Simulation summary

## Zr₂MoRh (110) surface [Fm-3m], d_slab = 4.6 Å
r2SCAN results
γ_surf: 2.02 J m⁻²

## Co₃IrAl₂Ga₂ [Pmmm]
optB86b-vdW results
net magnetization: 0.02 μB/atom

## wurtz-stannite Cu₂CdSiSe₄, tantalum on the cadmium site, 1 out of 4
HSE06 results
computed largest eigenvalue gap in the neighborhood of the Fermi level: 0.849 eV
computed HOMO-LUMO gap: 0.313 eV
total magnetic moment per cell: 1 μB
largest atomic spin magnetic moment: 0.685 μB

## Hf₆In₂N [P-3m1]
HSE06 results
electronic density of states near the Fermi level (within about 0.4 eV): 0.607 states/eV per atom

## Sr₂Pt₂InSn₃ [P1]
PBEsol results
volume per atom: 24.2 Å^3/atom

## SrWO₄ [C2/c], cobalt on the tungsten site, 1 out of 4
TM results
computed HOMO-LUMO gap: 0.278 eV

## HfPtGa₆ [R-3m], neutral hafnium self-interstitial, 32 atoms per supercell, pure elements as reference
HSE06 results
remark: doubtful: it includes the strain energy of another functional's geometry
formation enthalpy: 0.24 eV

## MgZn₅O₆ [P2], neutral vacant zinc site (site 3 of 3), periodic cell with 24 atoms
r2SCAN results
computed largest eigenvalue gap in the neighborhood of the Fermi level: 1.479 eV
computed HOMO-LUMO gap: 0.000 eV

## In3GaN2As2 [Amm2], neutral In vacancy (site 1 of 2), 32-atom cell
r2SCAN+SOC results
electronic density of states near the Fermi level (within about 0.4 eV): 0.279 states/eV per atom

## TiPt2CuAl2 [P2/m], neutral Ti-on-Pt antisite (13-fold site), 36-atom cell
r2SCAN+SOC results
electronic density of states near the Fermi level (within about 0.4 eV): 0.480 states/eV per atom

## Hf₄FePt [P4/mcc], neutral vacant platinum site, periodic cell with 24 atoms
PBEsol results
electronic density of states near the Fermi level (within about 0.4 eV): 1.168 states/eV per atom

## SrCaPb2Te4 [P2/m], Bi substituting for Pb (site 1 of 2), 1 in 8
vdW-DF results
total magnetic moment per cell: 1 μB
largest atomic spin magnetic moment: 0.584 μB